Task: estimate the r²SCAN result for Nb2 Re4 Ta1 Ti1 in P2_1/m (periodic 2/2 multilayer).
Answer: mean bond length at the Ti site for 8-fold coordination 2.732 Å and mean bond length at the Ta site for 8-fold coordination 2.753 Å